Computed values

crystal, case, functional, remark, result
the product complex of the gas-phase ligand exchange IrF6 + Al(CH3)3 → Ir(CH3)F5 + Al(CH3)2F, quartet, PBE0-D3(BJ)//ωB97X-D3(BJ), not checked against measurements; strong spin-orbit coupling is left out, enthalpy at 298 K relative to the separated reactants -470.3 kJ/mol
amorphous In-Ga-Zn oxide (In:Ga:Zn = 4:2:3), "In atom (bonded to 6 O; 3.38 Å from the defect) at an O vacancy holding two H (charge +2; as one H on metal and a hydroxyl; the missing O was bonded to 1 In, 1 Ga and 2 Zn; nearest metals Ga at 1.8 Å, Zn at 2.1 Å, In at 2.5 Å, Zn at 2.9 Å and Zn at 3.5 Å)", LAK on r2SCAN geometries, "such values missed their lab check, which had only other elements; a learned potential made the glass", quadrupole coupling C_Q of ¹¹⁵In -134 MHz
"amorphous Al2O3 with 7.2 OH per nm², carrying the product of O-H* + RuO4 → O-RuO3(OH)*", "reaction RuO3(OH)* + H2 → (RuO3(OH)·H2)* (with its H-H bond parted), 1.11 nm² cell, gas at 10 Pa", transition-state theory on r2SCAN+rVV10, not checked against measurements; one patch of a glass that a learned potential made; the slab has a lower form, "log10 of the net rate per site in s⁻¹, ignoring competing reactions (150 °C) 2.0; log10 of the net rate per site in s⁻¹, ignoring competing reactions (250 °C) 2.2; log10 of the net rate per site in s⁻¹, ignoring competing reactions (350 °C) 2.3; log10 of the net rate per site in s⁻¹, ignoring competing reactions (450 °C) 2.4"
"Si(111), with one H on each top Si atom", "etch step (*Si)Si(OH)3 + HF(g) → *SiH + SiF(OH)3(g) (HF breaking the last Si-Si back bond), 1.15 nm² cell", transition-state theory on HSE06-D3(BJ)//r2SCAN+rVV10 with a ωB97M-V cluster correction, r2SCAN+rVV10 missed its lab check on barriers, "log10 of the rate of crossing the barrier in s⁻¹ (from the gas at 1 Torr, per free site, 25 °C) -18.4; log10 of the rate of crossing the barrier in s⁻¹ (from the gas at 1 Torr, per free site, 250 °C) -9.7; log10 of the rate of crossing the barrier in s⁻¹ (from the gas at 1 Torr, per free site, 600 °C) -5.0; log10 of the rate constant of crossing the barrier in s⁻¹ (from the adsorbed state, 25 °C) -16.0; log10 of the rate constant of crossing the barrier in s⁻¹ (from the adsorbed state, 250 °C) -4.0; log10 of the rate constant of crossing the barrier in s⁻¹ (from the adsorbed state, 600 °C) 2.5"
rock salt titanium mononitride, -, rev-vdW-DF2, not checked against measurements, harmonic free energy of formation at 200 °C (from solid Ti and N2 gas at 1 bar) -1.674 eV/atom; harmonic free energy of formation at 300 °C (from solid Ti and N2 gas at 1 bar) -1.625 eV/atom; harmonic free energy of formation at 400 °C (from solid Ti and N2 gas at 1 bar) -1.577 eV/atom
capture of a free electron by vapor-phase InF3(C2H4) with dissociation to InF3⁻ + C2H4, -, ωB97M-V//ωB97X-D3(BJ), not checked against measurements, thermochemical threshold energy at 0 K -1.70 eV
pseudomorphic Rh/Zr(0001), -, r2SCAN+rVV10, this method missed its lab check on wetting; the slab's magnetism may be an artefact, "energy per atom to add monolayer 1 from the unstrained bulk metal (negative if it wets) -0.68 eV; energy per atom to add monolayer 2 from the unstrained bulk metal 1.45 eV; energy per atom to add monolayer 3 from the unstrained bulk metal 0.49 eV; change in surface energy from the first monolayer, against the bulk metal -1.20 J/m²; binding energy per atom of the first monolayer against free atoms (positive if bound) 6.47 eV; energy per atom to bury the first monolayer under the substrate's top layer -0.24 eV"
InGaZnO4 (amorphous), "O atom (neighbours Ga at 1.88 Å (which has 4 O), Zn at 2.04 Å (4 O), Zn at 2.04 Å (5 O), In at 2.14 Å (5 O)), defect-free, quenched sample 6, 1 eV broadening, energy scale calibrated to ZnO's measured peak", r2SCAN with half a core hole, such values missed their lab check; a learned potential made the glass, onset of the O K-edge absorption (where the cross-section reaches 0.25 Mb) 532.40 eV; centroid of the O K-edge absorption (over 528 to 548 eV) 538.84 eV; peak energy of the O K-edge absorption (1st of 5 peaks) 535.2 eV; peak energy of the O K-edge absorption (2nd of 5 peaks) 536.4 eV; peak energy of the O K-edge absorption (3rd of 5 peaks) 538.2 eV; peak energy of the O K-edge absorption (4th of 5 peaks) 539.6 eV
Al(CH3)Br* → Al(CH3)* + Br* step on the Al-terminated γ-TiAl(110) slab, -, optB88-vdW//rev-vdW-DF2, the same calculation in rev-vdW-DF2 missed its lab check, activation barrier from the adsorbed reactant 0.07 eV
neutral loss of CH3 on electron ionization of gaseous C2H5F (products: CH2F⁺ + CH3 + 2 e⁻), parent molecule: fluoroethane, PBE0-D3(BJ)//ωB97X-D3(BJ), -, thermochemical threshold energy at 0 K 12.98 eV
the reaction OH* → H* + O* on Ni/Si-terminated NiSi(010) (axes b < a < c), -, RPBE//rev-vdW-DF2, -, activation barrier from the adsorbed reactant 1.15 eV
gas-phase reaction MgCl(NEt2) → MgCl + NEt2, -, ωB97M-V//PBE0-D3(BJ), not checked against measurements, bond dissociation enthalpy at 298 K 297.1 kJ/mol; Gibbs energy of reaction at 298 K and 1 bar 249 kJ/mol; Gibbs energy of reaction at 500 K and 1 bar 216 kJ/mol; Gibbs energy of reaction at 700 K and 1 bar 182 kJ/mol
an isolated pair of neutral Hg atoms, "lowest electronic state found, relative to the separate atoms", scalar-relativistic LDA, not checked against measurements, interaction energy (0.45 Å apart) 8288.7 eV; interaction energy (0.5 Å apart) 5768.5 eV; interaction energy (0.6 Å apart) 3035.3 eV; interaction energy (0.7 Å apart) 1717.3 eV; interaction energy (0.8 Å apart) 1013.9 eV; interaction energy (0.9 Å apart) 620.5 eV
"H2O on Ge(100)(2×1) with a single SH and a single H on each dimer, the SH groups aligned on one side of the row", "coverage 0.78 per nm², intact", ωB97M-V//r2SCAN+rVV10, not checked against measurements, adsorption energy (negative if bound) -0.44 eV
gaseous SiH2(OMe2), name: (dimethyl ether)dihydridosilicon, r2SCAN-D4//ωB97X-D3(BJ), not checked against measurements, vertical ionization energy 7.45 eV; adiabatic ionization energy 6.68 eV; adiabatic electron affinity (the anion is in loosely held pieces) 0.68 eV; anion vertical detachment energy (the anion is in loosely held pieces) 1.59 eV
bare (100) face of W, "one impact of a neutral 8 eV He atom, incident along the normal, on a line that passes 0.19 Å from W 1.5 Å below the top and 0.21 Å from W 4.7 Å below the top, slab at 0 K", r2SCAN molecular dynamics, "not checked against measurements; one trajectory, not a mean", number of the slab's bonds left broken 0.00
gas-phase reaction SnMe3(OEt) → SnMe2(OEt) + Me, -, a collision-limit estimate on r2SCAN-D4//PBE0-D3(BJ), not checked against measurements, log10 of an upper bound on the high-pressure rate constant in s⁻¹ (200 °C) -10.0; log10 of an upper bound on the high-pressure rate constant in s⁻¹ (300 °C) -5.1; log10 of an upper bound on the high-pressure rate constant in s⁻¹ (400 °C) -1.6
two-atom system of uncharged K and Fe in free space, "lowest electronic state found, relative to the separate atoms", scalar-relativistic r2SCAN, not checked against measurements, interaction energy (0.5 Å apart) 951.0 eV; interaction energy (0.6 Å apart) 529.0 eV; interaction energy (0.7 Å apart) 287.9 eV; interaction energy (0.8 Å apart) 166.0 eV; interaction energy (0.9 Å apart) 102.4 eV; interaction energy (1 Å apart) 65.92 eV
amorphous SiO2 with 4.1 OH per nm², "band of the antisymmetric Si-Cl stretch of Cl bonded to Si (one mode per cell) at the reacting site after the step O-H* + SiHCl3 → O-SiHCl2* + HCl, 1.5 nm² cell", PBEsol, "not checked against measurements; one small patch, and a learned potential made the glass; the product may have lower forms", "infrared intensity (per cell, field normal to the surface) 29 km/mol"
dissociation step *CH3NH → *CH3 + *NH on the (10-11) facet of Ru, -, RPBE//rev-vdW-DF2, not checked against measurements, reaction energy (each species adsorbed separately) -0.69 eV
gas-phase reaction PCl2(OiPr) → PCl2 + OiPr, -, PBE0-D3(BJ), -, P-O distance to the leaving ligand in the reactant 1.584 Å; total Wiberg-Mayer bond order to the leaving ligand 0.94; relaxed force constant of the bond that breaks 507 N/m; Bader charge on the leaving ligand in the reactant -0.74 e; electronic dissociation energy to unrelaxed fragments 381 kJ/mol
RuCl(CO) adsorbed on I-precovered (5.6 nm⁻²) Al-terminated RuAl(100), 1.07 nm² cell, rev-vdW-DF2, -, shortest bond from adsorbate Ru to surface Al 2.46 Å; shortest bond from adsorbate O to surface Al 1.93 Å; shortest bond from adsorbate Cl to surface Al 2.30 Å; Ru-C bond length within the adsorbate 1.75 Å; C-O bond length within the adsorbate 1.22 Å; Ru-Cl bond length within the adsorbate 2.45 Å
TiO2 in the rutile structure with Hf occupying 1 of the Ti sites in 8 formula units, "(101) film clamped to the lattice of RuO2, space group P-1", r2SCAN+rVV10, not checked against measurements; for one orientation of the dopants, share of O in the valence band edge 0.98; share of Ti in the conduction band edge 0.94; share of O in the conduction band edge 0.05
the transition state of the gas-phase reaction Al(CH3CH(CH3)O)(CH3)2 + SiCl(OSiH3)3 → Al(CH3)2Cl + Si(OSiH3)3(OCH(CH3)2), singlet path; second reactant: a molecular model of a chloride; surface modeled: silica, ωB97X-D3(BJ), -, Al-O distance (breaking bond) 1.77 Å; Al-O Mayer bond order (breaking bond) 0.79; Si-Cl distance (breaking bond) 2.13 Å; Si-Cl Mayer bond order (breaking bond) 0.89; Al-Cl distance (forming bond) 2.44 Å; Al-Cl Mayer bond order (forming bond) 0.41
conversion of adsorbed MoF6 and adsorbed aluminum into adsorbed MoF5 and adsorbed AlF on Mo(111), -, r2SCAN+rVV10//rev-vdW-DF2, this method puts whole depositions too far uphill, reaction energy (each species adsorbed separately) -2.64 eV
"atomic N adsorbed on chlorinated rutile TiO2(110), with 2.6 terminal Cl and 2.6 bridging Cl per nm²", coverage 0.87 per nm², ωB97M-V//r2SCAN+rVV10, "not checked against measurements; depends on the slab's thickness; at best metastable, as a reacted form is lower in r2SCAN+rVV10; a bond of the surface opens", adsorption energy (negative if bound) -1.09 eV; adsorption energy (against half a free N2 molecule) 3.92 eV
unsupported 2-cation-layer (111) slab cleaved from ferroelectric o-ZrO2 (Pca21), "polar axis c, bare", HSE06 on r2SCAN+rVV10 geometries, this method missed its lab check; the k-mesh can miss a band edge, "ionisation energy (from the bulk band edge, polarization's positive face) 7.79 eV; ionisation energy (from the bulk band edge, polarization's negative face) 8.18 eV"
the gas-phase reaction GeH2Et2 → GeHEt2 + H, -, CCSD(T)//PBE0-D3(BJ), -, bond dissociation enthalpy at 298 K 359.1 kJ/mol
amorphous indium gallium zinc oxide with an atomic ratio of In:Ga:Zn = 1:2:1, "O atom (bonded to 3 In and 1 Ga at 2.06 to 2.37 Å), defect-free, quenched sample 4", r2SCAN with semicore states, such values missed their lab check; a learned potential made the glass, quadrupole coupling C_Q of ¹⁷O -2.96 MHz
Si-site S at the symmetric tilt grain boundary with (114) boundary plane and [1-10] tilt axis in C11b WSi2, "substituting for Si 0.2 Å from the boundary plane, one solute atom per 0.82 nm²", r²SCAN, not checked against measurements, segregation energy from a substitutional site in bulk WSi2 (negative if bound) -1.52 eV
the gas-phase reaction Zr(NEtMe)(OMe)3 → ZrH(OMe)3 + MeN=CHMe, -, PBE0-D3(BJ), -, magnitude of the transition state's imaginary frequency 178 cm-1; C-H distance in the transition state (breaking bond) 2.023 Å; Zr-N distance in the transition state (breaking bond) 2.434 Å; Zr-H distance in the transition state (forming bond) 1.944 Å
InGaZnO4 (R3m) doped with hafnium to 7.7×10²⁰ atoms/cm³ (6.25% of the indium sites), "crystal with Ga and Zn in separate layers, periodic array of neutral dopants, at the undoped r2SCAN lattice, site symmetry 3m, no spin-orbit coupling", LAK on r2SCAN geometries, "the same calculation in HSE06 missed its lab check; another form is close in energy, and other methods may prefer it", Fermi level above the valence band edge 2.952 eV; rise of the absorption edge 0.982 eV; optical effective mass of the electrons 0.401 m_e; unscreened plasma energy 1.62 eV